Simulation summary

crystal; symmetry; case; theory; remark; ⁴⁷Ti principal hyperfine coupling constant (smallest in magnitude) [MHz]; ⁴⁷Ti hyperfine matrix eigenvalue with the second-largest absolute value [MHz]; ⁴⁷Ti principal hyperfine coupling constant (largest in magnitude) [MHz]; core correction A1c to the isotropic ⁴⁷Ti HFCC [MHz]
monoclinic hafnium dioxide; No. 14; complex of Ti replacing Hf and Lu replacing Hf, charge +1, spin 1, about C1 symmetry, nucleus: Ti with 7 O at 1.82 to 2.22 Å, part of the defect, 2.08 Å from the atom with the most spin; HSE06; "transition-metal guests' couplings missed their lab check; much of the isotropic part may be the PAW potential's error; the orbital term is left out, and may be large"; 1.46; 1.76; 1.92; -0.93